- alpha-Zn₃(PO₄)₂ [No. 15]: r2SCAN meta-GGA rms displacement at 298 K (Zn, a) 0.104 Å, rms displacement at 298 K (Zn, b) 0.099 Å, rms displacement at 298 K (Zn, c) 0.116 Å, rms displacement at 298 K (P, a) 0.085 Å, rms displacement at 298 K (P, b) 0.084 Å, rms displacement at 298 K (P, c) 0.098 Å
- Ba₄OI₆ [No. 186]: r2SCAN+rVV10 isochoric specific heat at 298 K 0.202 J/(g K)
- Bi10Mo3O24 [C2]: r2SCAN meta-GGA (remark: signs depend on the cell's orientation) piezoelectric stress coefficient (e14) -0.30 C/m², piezoelectric stress coefficient (e16) 0.04 C/m², piezoelectric stress coefficient (e21) -0.15 C/m², piezoelectric stress coefficient (e22) -0.41 C/m², piezoelectric stress coefficient (e23) -0.08 C/m², piezoelectric stress coefficient (e25) 0.16 C/m²
- ZrS₃ [No. 11]: r2SCAN+SOC undoped conductivity over relaxation time (900 K) 0.0015 ×10¹⁸ per Ω m s
- titanite-type CaGe₂O₅ [No. 15], temperature: 300 K: r2SCAN meta-GGA median free path (heat carriers) 26 nm, median speed (heat carriers) 3.9 km/s, median lifetime (heat carriers) 5.6 ps
- β-AgI [No. 186]: r2SCAN meta-GGA refractive indices for light polarised (across c) 2.155, refractive indices for light polarised (along c) 2.172 [experiment: refractive index = 2.21 (hexagonal, at 589 nm, in the basal plane, 298 K), refractive index = 2.22 (hexagonal, at 589 nm, along c, 298 K)]
- La₂AgP₂O [No. 12]: r2SCAN meta-GGA energy above hull 6 meV/atom, cohesive energy 5.27 eV/atom, density 6.05 g/cm³
- GeAsSe [No. 52], hole transport: HSE06+SOC Seebeck coefficient at 900 K (doping 1e+18 per cm³) 773 μV/K, Seebeck coefficient at 900 K (doping 1e+19 per cm³) 575 μV/K, Seebeck coefficient at 900 K (doping 1e+20 per cm³) 376 μV/K, Seebeck coefficient at 900 K (doping 1e+21 per cm³) 178 μV/K
- ScAsS₃ [No. 62], temperature: 600 K: r2SCAN+rVV10 lattice thermal conductivity (b) 4.1 W/(m K)
- cubic perovskite SrZrO₃: r2SCAN meta-GGA (remark: has imaginary modes) electronic permittivity 4.20, refractive index 2.05, birefringence 0.000, reflectance below the gap 0.119, electronic polarisability 8.79 Å³ per formula unit, highest polar longitudinal frequency 766 cm-1
- HfZr2Pt4Sb4 [I-42m]: HSE06+SOC undoped Seebeck coefficient (a, 600 K) -340 μV/K, undoped Seebeck coefficient (a, 900 K) -164 μV/K, undoped Seebeck coefficient (c, 600 K) -20 μV/K, undoped Seebeck coefficient (c, 900 K) -112 μV/K
- Na2CoGeO4 [Pmn21], at 600 K: r2SCAN+U frequency below which heat is carried in 100 nm grains (50%) 71 cm-1, frequency below which heat is carried in 100 nm grains (90%) 182 cm-1
- Ag₅CuF₈ [No. 160]: r2SCAN meta-GGA (remark: has imaginary modes) most imaginary phonon frequency -111 cm-1
- BaYSe2F [P4/mmm], electrons: HSE06+SOC Seebeck coefficient at 900 K (doping 1e+18 per cm³) -542 μV/K, Seebeck coefficient at 900 K (doping 1e+19 per cm³) -346 μV/K, Seebeck coefficient at 900 K (doping 1e+20 per cm³) -168 μV/K
- SeS [P1]: r2SCAN+SOC undoped conductivity over relaxation time (best conducting, 900 K) 0.0013 ×10¹⁸ per Ω m s, undoped conductivity over relaxation time (second, 900 K) 0.00074 ×10¹⁸ per Ω m s, undoped conductivity over relaxation time (third, 900 K) 0.00047 ×10¹⁸ per Ω m s
- LiBeP [P4/nmm], holes: HSE06+SOC Seebeck coefficient at 900 K (doping 1e+18 per cm³) 690 μV/K, Seebeck coefficient at 900 K (doping 1e+19 per cm³) 491 μV/K, Seebeck coefficient at 900 K (doping 1e+20 per cm³) 295 μV/K, Seebeck coefficient at 900 K (doping 1e+21 per cm³) 119 μV/K
- BaAu2GeSeS3 [P1], holes: r2SCAN+SOC (remark: The undoped crystal's own electrons and holes change the coefficient by 10 μV/K or more up to 10¹⁸ per cm³ at 900 K, and the second set's often at heavier doping and lower temperature too. Those values hang on the gap, and on giving electrons and holes the same relaxation time. r2SCAN usually makes a gap too narrow. HSE06 gives these bands a gap of 1.44 eV) Seebeck coefficient at 300 K (doping 1e+18 per cm³) 438 μV/K, Seebeck coefficient at 300 K (doping 1e+19 per cm³) 244 μV/K, Seebeck coefficient at 300 K (doping 1e+20 per cm³) 83 μV/K, Seebeck coefficient at 300 K (doping 1e+21 per cm³) 17 μV/K
- CuGeSiP₃ [No. 8]: r2SCAN+SOC (remark: The undoped crystal's own electrons and holes change the coefficient by 10 μV/K or more up to 10²⁰ per cm³ at 300 K, up to 10²⁰ at 600 K and up to 10²⁰ at 900 K, and the second set's often at heavier doping and lower temperature too. Those values, of which some even have their sign reversed, hang on the overlap, and on giving electrons and holes the same relaxation time. r2SCAN can close a real gap. HSE06 gives these bands a gap of 0.37 eV) undoped Seebeck coefficient (300 K) -13 μV/K, undoped Seebeck coefficient (600 K) -27 μV/K, undoped Seebeck coefficient (900 K) -40 μV/K
- KBe₂(BO₃)F₂ [No. 155]: r2SCAN meta-GGA mean phonon frequency (K) 112 cm-1, mean phonon frequency (Be) 711 cm-1, mean phonon frequency (B) 941 cm-1, mean phonon frequency (O) 573 cm-1, mean phonon frequency (F) 275 cm-1
- SrCuScS₃ [No. 63]: r2SCAN meta-GGA mean on site force constant (Sr) 69 N/m, mean on site force constant (Cu) 79 N/m, mean on site force constant (Sc) 116 N/m, mean on site force constant (S) 117 N/m
- Ba2Cu2ThSe5 [C2/m]: r2SCAN and r2SCAN+rVV10 highest polar longitudinal frequency 219 cm-1
- Lu₃Au₃Sb₄ [No. 220]: r2SCAN meta-GGA (remark: without LO-TO splitting) top optical phonon 181 cm⁻¹
- K₂CuCl₃ [No. 62]: r2SCAN+rVV10 energy of formation -1.7 eV per atom
- CdSO4 [Cmcm]: r2SCAN meta-GGA strongest infrared line 1001 cm-1, strongest infrared line's intensity 1287 km/mol, total infrared intensity 3842 km/mol, highest polar longitudinal frequency 1248 cm-1